DFT results

Mn2GeO4 (Fd-3m) | r2SCAN+U | free path beyond which half of the heat is carried at 300 K by the Boltzmann equation in r2SCAN+U: 58.3 nm | share of the heat-carrying phonons' scattering that is by four-phonon collisions at 300 K by the Boltzmann equation in r2SCAN+U: 6.0 %
MnWO4 (P2/c) | r2SCAN+U | free path beyond which half of the heat is carried at 300 K by the Boltzmann equation in r2SCAN+U: 20.7 nm | share of the heat-carrying phonons' scattering that is by four-phonon collisions at 300 K by the Boltzmann equation in r2SCAN+U: 5.0 %